Q: What does r²SCAN give for N on O's site next to Ta on Hf's site in monoclinic HfO2 (P21/c) (on the O site with 3 Hf neighbours at a mean 2.08 Å, net spin 0 μB at charge +2 and 1 μB at charge +1) (remark: one charge is never the lowest (negative U); from an extrapolated curve; such values missed their lab check)?
A: The Franck–Condon shift d_FC in charge state +2, from the geometry of charge state +1 is 1.45 eV.